First-principles data

With HSE06 hybrid DFT, we obtain for the (100) Ca$_{3}$Ti$_{2}$O$_{7}$ surface [I4/mmm, No. 139] (outermost layer Ca$_{3}$Ti$_{2}$O$_{7}$, subsurface Ca$_{3}$Ti$_{2}$O$_{7}$, from the bulk band edges) an EA of 2.37 eV. Calculations on the (001) surface of NbS2F2 [P-1] (ending in S over SF2, from the bulk band edges) with r2SCAN+rVV10 yield an EA of 3.86 eV.